Crystal, Case, Theory, Remark, Segregation energy from an interstitial site in bulk Cu (negative if bound) (most stable site) [eV]
"grain-boundary B in fcc Cu (Σ17 symmetric tilt, (410) plane, [001] axis)", Γ = 1/0.79 atoms/nm², RPBE, the same calculation in r2SCAN missed its lab check, -1.23